{"compound": "ZrPd2Au", "space_group": "I4/mmm", "system": "(100) surface, 8.1 Å film", "method": "DFT-r2SCAN", "mean NN distance [angstrom]": 2.792, "height difference between the highest and lowest nuclei in the film [angstrom]": 6.273, "min. internuclear distance [angstrom]": 2.760}
{"compound": "SnGeSe3", "space_group": "P-31m, No. 162", "system": "2D slab, 1 layer", "method": "r2SCAN+rVV10", "mean NN distance [angstrom]": 2.464, "height difference Δz between the highest and lowest atoms [angstrom]": 3.746, "lattice parameter a [angstrom]": 6.652}
{"compound": "perovskite CaPbO3", "system": "(100) facet, 11.8 Å film", "method": "DFT-HSE06", "mean NN distance [angstrom]": 2.143, "height difference between the highest and lowest nuclei in the film [angstrom]": 10.65, "min. internuclear distance [angstrom]": 2.021}
{"compound": "NiBi2O6", "space_group": "P42/mnm, No. 136", "system": "(001) facet, 9.8 Å film", "method": "DFT-PBEsol", "mean NN distance [angstrom]": 1.953, "height difference between the highest and lowest nuclei in the film [angstrom]": 8.022, "min. internuclear distance [angstrom]": 1.814}